Within optB88-vdW//rev-vdW-DF2, the splitting of surface-bound CH3N(CH3)CHC(CH2)O into surface-bound CH3N(CH2)CHC(CH2)O and one hydrogen adatom on the nickel/silicon-terminated (010) face of NiSi (b the shortest axis, c the longest) (remark: the same calculation in rev-vdW-DF2 missed its lab check) is found to have an activation energy (Ea) relative to the adsorbed reactant state of 1.23 eV.
An In atom (neighbours O at 2.12, 2.14, 2.15, 2.20, 2.21 and 2.22 Å; nearest metal Ga at 3.15 Å; 2.69 Å from the defect) at interstitial H (charge +1; as a hydroxyl; nearest metals In at 2.5 Å, In at 2.7 Å, Ga at 2.7 Å, In at 2.7 Å and In at 2.9 Å) in amorphous In-Ga-O with In:Ga = 2:1 was studied in HSE06 on r2SCAN geometries (remark: such values missed their lab check, which had only other elements; a learned potential made the glass; the sign means little, as η is near 1), where its QCC C_Q for In-115 equals -149 MHz and its ηQ equals 0.98.
S on N's site in wurtzite GaN [P63mc] (charge +1) was studied in PBEsol (partly with r2SCAN force constants) + T-matrix (remark: not checked against measurements; the defect's scattering is probably a little low; a charged defect's resonance can depend on the cell's size), where its minimum resonant phonon-scattering frequency, sharp or broad, from the phase shifts δ(ω) equals 3.8 THz.
Within transition-state theory on RPBE with r2SCAN+rVV10's prefactor, a single Ag adatom at a B step (with a triangular microfacet) of Mg(0001) (remark: the same calculation in r2SCAN+rVV10 missed its lab check on barriers; the adatom is metastable, as it's lower once it enters or rearranges the surface) is found to have a rate constant k(25 °C) per path for descent of the step by hopping of 3.4e+09 s⁻¹, a rate constant k(100 °C) per path for descent of the step by hopping of 1.2e+10 s⁻¹ and a rate constant k(250 °C) per path for descent of the step by hopping of 4.9e+10 s⁻¹.
An ordered monolayer of the silanetriol C12H25F3O3Si (O-H* + R-Si(OH)3 → O-Si(OH)2R* + H2O, R = 12,12,12-trifluorododecyl) on 4H-polytype SiC(0001) with every topmost Si atom bearing one OH was studied in BEEF-vdW on rev-vdW-DF2 geometries (remark: this kind of calculation missed its lab check; on the hexagonally stacked one of this polytype's two terraces; the silanes aren't cross-linked), where its molecular areal density of lowest energy per molecule (candidates 3.49, 4.07 and 4.88) equals 3.49 molecules/nm².
Within rev-vdW-DF2, the AbC AbC → AbC BcA sliding path of parallel bilayer MgI2 (stacking written from the bottom layer up, anion sites capitalized) (remark: not checked against measurements; sensitive to the choice of valence shells) is found to have an AbC AbC-stacked interlayer binding energy of 13.00 meV Å⁻², a sliding barrier out of AbC AbC stacking of 16.75 meV per unit cell, an interlayer sliding barrier per area (AbC AbC start) of 1.121 meV Å⁻², a ΔE_slide out of AbC BcA stacking of 13.13 meV per unit cell and a theoretical interlayer shear strength, sliding out of AbC AbC stacking of 227 MPa.
The etch step (*Ge)GeCl3 + HF(g) → *GeH + GeCl3F(g) (HF breaking the last Ge-Ge back bond) on slab of Ge(111) whose top-layer atoms are each capped with one H (in-plane cell area of 1.25 nm²) was studied in r2SCAN+rVV10, where its change in zero-point energy from the adsorbed reactant to the transition state equals -0.14 eV, its change in zero-point energy from the separated reactants to the transition state equals -0.09 eV, its zero-point contribution to the adsorption energy of the reactant equals 0.05 eV and its vibrational zero-point energy of the separated products relative to that of the separated reactants equals 0.00 eV.
Titanium-site rhenium in N1 Ti1 [Fm-3m] was studied in RPBE on r2SCAN geometries (remark: not checked against measurements), where its defect formation energy of dissolved Re, chemical potentials fixed by bulk Re and bulk Ti equals 4.52 eV.
An O atom (bonded to 3 In and 1 Zn; 3.80 Å from the defect) at interstitial H (charge +1; as a hydroxyl; nearest metals In at 2.4 Å, Zn at 2.5 Å, In at 2.6 Å, In at 2.7 Å and In at 3.0 Å) in amorphous phase of In-Ga-Zn-O with 5:1:6 cation stoichiometry was studied in DFT-r2SCAN (remark: not checked against measurements; a learned potential made the glass; without the cell's charged background, about 0.2 eV higher per unit of positive charge; with the core hole its sign may differ), where its initial-state contribution to the O 1s binding energy shift from the average over O atoms in the defect-free film equals -0.25 eV and its initial-state O 1s core-level binding energy shift relative to the same atom in the defect-free structure equals 0.00 eV.
Ni migration by the vacancy mechanism in Ta2AlC [P63/mmc] (on Al's site, paired with a vacancy of Al) was studied in DFT-r2SCAN, where its magnetic moment of the nickel atom in the minimum-energy configuration equals 0 Bohr magnetons, its defect relaxation volume in the ground state equals -2.0 Å3, its d_min(Ni-Ta) in the lowest-energy configuration equals 2.84 angstrom and its d_min(Ni-Al) in the lowest-energy configuration equals 2.92 angstrom.
Ni in fcc Al (at the Σ3 (111)[1-10] coherent twin STGB) (sitting substitutionally on Al positions, solute excess counted as 7.24 solute atoms per nm²) was studied in DFT-r2SCAN (remark: the solute's site lies off the boundary plane), where its smallest distance between an nickel atom and any aluminum atom equals 2.54 angstrom, its smallest distance between two Ni atoms equals 2.82 angstrom and its GB expansion along the plane normal, referenced to the clean GB equals -0.35 angstrom.
the elementary step CH3C(CH2)NC(CH2)NC(CH2)CH3* → CH3C(CH)NC(CH2)NC(CH2)CH3* + H* on the Al/Cu-terminated η2-CuAl(001) surface, with cell axes ordered b < c < a was studied in harmonic transition-state theory on rev-vdW-DF2 (remark: this method missed its lab check on barriers), where its 200 °C forward rate constant, log10(k/s⁻¹) equals 4.1, its 300 °C forward rate constant, log10(k/s⁻¹) equals 5.7, its 400 °C forward rate constant, log10(k/s⁻¹) equals 6.9 and its base-10 logarithm of the per-site reverse rate constant in s⁻¹ at 300 °C and unit coverages equals 4.7.
Within r2SCAN+rVV10 on rev-vdW-DF2 geometries, an ordered monolayer of the phosphonic acid C11H26NO3P (R-PO(OH)2 → RPO3H* + H*, R = 11-aminoundecyl, H* on a surface anion) on bare (10-10)-oriented AlN surface (Γ = 3.24 molecules nm⁻², 1/cell) (remark: not checked against measurements; protons moved, so the layer isn't quite the equation's product) is found to have a reaction energy per molecule relative to the uncoated surface and gas-phase molecules (negative = favorable) of -7.78 eV.
Within ωB97M-V/C-PCM//B3LYP-D4, the Ge(SiH3)(OH)2-SiH3 + H2O2 reaction in water (Ge–Si bond oxidation, cluster model of SiGe) (1 mol L⁻¹ etchant, stepwise oxidation mechanism, no extra explicit waters) (remark: this method missed its lab check) is found to have an I3 Gibbs energy relative to the reactant asymptote, bond broken with nothing substituted in its place, 25 °C of 27.5 kJ mol⁻¹, a Gibbs energy of the fourth transition state relative to the separated reactants (Ge-O forms, O-O breaks and H transfer, 25 °C) of 79.1 kJ/mol and a ΔG of the product complex vs. separated reactants (25 °C) of -449.2 kJ mol⁻¹.
The etch step (*N)2SiF2 + HF(g) + HF(g) → (*N)SiF3 + *NH + HF(g) (HF breaking the Si-N back bond, with a second HF as the proton's relay; once the site has reacted with 1 HF; the site also has a dative bond to *NH2) on β-Si3N4(0001) with 6.0 NH2 and 6.0 NH per nm² (1.50 nm² cell) was studied in transition-state theory on RPBE//r2SCAN+rVV10 (remark: r2SCAN+rVV10 missed its lab check on barriers; a barrierless path may exist; a higher saddle may lie on the way; a lower path may exist; the saddle covers only a later part of the step), where its log10 k (k in s⁻¹) at 25 °C, starting from the adsorbed state equals -16.0, its log10 k (k in s⁻¹) at 250 °C, starting from the adsorbed state equals -3.7 and its log10 k (k in s⁻¹) at 600 °C, starting from the adsorbed state equals 2.8.
Within r2SCAN ΔSCF on r2SCAN+rVV10 geometries, a Cl atom (bonded to Al; accepting 2 H bonds from O) of intact adsorbed [AlMe2Cl]2 on (101) surface of α-cristobalite SiO2 with a single-silanol density of 4.9 nm⁻² (coverage = 0.61/nm2) (remark: not checked against measurements; partly dissociated, with a bond stretched by over 18%) is found to have a core-level Cl 2p3/2 binding-energy shift (relative to Cl bonded to 2 Al in gaseous [AlMe2Cl]2) of -1.33 eV, an initial-state part of the Cl 2p3/2 shift (relative to Cl bonded to 2 Al in gaseous [AlMe2Cl]2) of -0.71 eV and a final-state (screening) part of the Cl 2p3/2 shift (relative to Cl bonded to 2 Al in gaseous [AlMe2Cl]2) of -0.62 eV.
Within RPBE + harmonic transition-state theory on rescaled r2SCAN geometries and vibrations, a single B atom inserted into amorphous Ti37Al27C36 (ensemble average over cells, tunneling effects ignored) (remark: not checked against measurements; a most stable site has a host atom moved to another place, and a lower one may have been missed; for H in metallic glasses such barriers are mostly above the measured ones; a learned potential made the glass; may be off by several orders of magnitude) is found to have a base-10 logarithm of the diffusivity in m²/s at 25 °C of -44.3, a base-10 logarithm of the diffusivity in m²/s at 100 °C of -36.7 and a base-10 logarithm of the diffusivity in m²/s at 400 °C of -23.2.
Silicon-site iron in zircon-type HfSiO4 was studied in DFT-r2SCAN, where its number of unpaired electrons per defect of charge +2 equals 2, its number of unpaired electrons per defect of charge +1 equals 3, its number of unpaired electrons per defect of charge 0 equals 4, its number of unpaired electrons per defect of charge -1 equals 5, its number of unpaired electrons per defect of charge -2 equals 4 and its number of unpaired electrons per defect of charge -3 equals 3.
Within rev-vdW-DF2, BH2 adsorbed on the Ru(10-15) surface with 1.8 preadsorbed acetylacetonate ligands per nm² (1.69 nm² cell, acac: acetylacetonate) is found to have a net charge of the adsorbed species by Bader analysis of -0.19 e, a change in work function due to adsorption of 0.34 eV and a highest harmonic wavenumber of the adsorbate of 1812 cm-1.
Within HSE06 ΔSCF, a Ga atom (bonded to 5 O at 1.80 to 2.19 Å; 4.1 Å from the defect's centre; 0.9 Å into the amorphous InGaZnO4 from the interface) at C on O's site with added H (charge +7; 4.5 Å into the amorphous InGaZnO4 from the interface) in a stack of amorphous SiO2 film on amorphous InGaZnO4 (remark: atoms' shifts narrowly missed their lab check; one small model of the interface; includes a wider rearrangement of the stack; an unsure alignment; atoms move off their sites) is found to have a Ga 2p chemical shift relative to the same atom in the absence of the defect of 1.54 eV.
An In atom (bonded to 6 O at 2.12 to 2.23 Å) in amorphous In-Zn-O with In:Zn = 2:1 (defect-free, melt-quenched sample 6) was studied in LAK on r2SCAN geometries (remark: such values missed their lab check, which had only other elements; a learned potential made the glass), where its QCC C_Q for In-115 equals -109 MHz.
Within DD-PBE0, (O2)_i in amorphous In–Ga–Zn–O (In:Ga:Zn = 1:1:2) (void-adjacent site where it sits as triplet O2 in charge state 0, neither O bonded to a metal, EF at the CBM, relative to O2 gas) (remark: a learned potential made the glass; not checked against measurements, and a related check on crystals missed; without dispersion; one site in one model; includes a lasting rearrangement of the glass) is found to have a ΔEf (charge -1) of 0.11 eV and a ΔEf (charge -2) of -0.83 eV.
Yttrium-site platinum in Al3 N4 Y1 [Cm] (ordered alloy) was studied in DD-RSH-CAM (remark: spin-orbit coupling matters here, and is left out; less sure for a partly filled d or f shell; a charge may not be stable; the carriers may be the host's own), where its (+3/+2) thermodynamic transition level above the valence band edge equals 0.12 eV and its (+3/+2) thermodynamic transition level below the conduction band edge equals 4.14 eV.
Within r2SCAN on HSE06 geometries, silicon-site zinc in zinc blende SiGe [F-43m] (an ordered alloy, charge -1, spin 1/2, about Cs symmetry, nucleus: Si with 4 Ge at 2.40 Å, 6.02 Å from the atom with the most spin, mean of 2 alike) (remark: probably depends on the cell's size; the isotropic part lacks core polarization) is found to have a ²⁹Si Fermi contact term of -5.33 MHz and an anisotropic part b of the silicon-29 hyperfine interaction (where A∥ = a + 2b) of -1.73 MHz.